compound; space group; system; method; remark; result; observed
Sc₃AsS₂; C2/m, no. 12; Ge at the As position (Ge_As), 1 in 5; r2SCAN+SOC; doubtful: it includes the strain energy of another functional's geometry; energy of substitution 1.11 eV; -
zirconium titanium carbide ZrTi₇C₄; Pm, no. 6; -; HSE; -; average DOS within approximately ±0.4 eV of the Fermi level 0.478 states/eV per atom; -
B1 yttrium nitride; -; Ru at the Y position (Ru_Y), 6.25% Ru; r2SCAN+rVV10; doubtful: the run may have ended in a false, metastable or unconverged electronic or spin state; "theoretical widest band gap in the vicinity of the Fermi level 0.787 eV; theoretical electronic gap between occupied and empty levels 0.000 eV"; undoped YN (Fm-3m): band gap = 1.5 eV
intermetallic RuNi; P3m1, no. 156; -; GGA-PBEsol; -; average DOS within approximately ±0.2 eV of the Fermi level 1.302 states/eV per atom; -
L12 AgPt₃; Pm3̄m, no. 221; Li at the Pt position (Li_Pt), 1 in 24; r²SCAN; doubtful; energy of substitution -0.96 eV; -
Ga5AlAs2Sb4; Pmm2; Sn substituting for Sb (site 4 of 4), 1 in 8; BEEF-vdW; doubtful; energy of substitution 0.75 eV; -
CsMgAgS2; Cmme; neutral Mg-on-Ag antisite, 30-atom cell; r²SCAN; -; "net magnetic moment of the simulation cell (spin only) 1 Bohr magnetons; largest atomic spin magnetic moment 0.146 Bohr magnetons"; -
Ca2RuH6; Fm-3m; (111) surface, 8.2 Å film; DFT-LDA; doubtful: it includes the strain energy of another functional's geometry; surface energy γ 0.72 J m⁻²; -
Ba₂Ca₂PBiO; I4mm, no. 107; neutral P vacancy (V_P), 35-atom cell, from the pure elements; GGA-PBEsol; -; formation enthalpy 3.36 eV; -
intermetallic HfPdAu₂; Pmmn, no. 59; (001) surface, 20.0 Å film; HSE; -; vacuum work function 4.51 eV; -
Ni₂YLa₂B₂N₃; I4/mmm, no. 139; (100) surface, 5.5 Å film; GGA-PBEsol; -; surface energy γ 1.80 J m⁻²; -
AuSb₂F₁₂; P1̄, no. 2; neutral Cu in an interstitial position (Cuᵢ), 30-atom cell, from the pure elements; HSE06+D3(BJ); doubtful: it includes the strain energy of another functional's geometry; formation enthalpy -1.87 eV; -